Calculated properties

CsNaH2I4 (No. 97) by PET-MAD-S 1.6 (machine-learned potential) -> formation energy -0.9 eV per atom
Cu2C (Fm-3m) by DFT (LDA) -> formation energy 0.9 eV per atom
Zn3HgS3Te (Pmm2) by PET-MAD-S 1.6 (machine-learned potential) -> formation energy -0.7 eV per atom
In6Bi3Te2Se (No. 12) by PET-MAD-S 1.6 (machine-learned potential) -> formation energy -0.3 eV per atom
Cu2CdSiTeS3 (No. 8) by DFT (PBEsol) -> formation energy -0.4 eV per atom
HfGaAl2 (No. 123) by DFT (LDA) -> formation energy -0.4 eV per atom
Sr2CdSb2 (No. 36) by hybrid DFT (HSE06) -> formation energy -1.0 eV per atom
Li2TlBiBr6 (No. 148) by GAM -> formation energy -1.2 eV per atom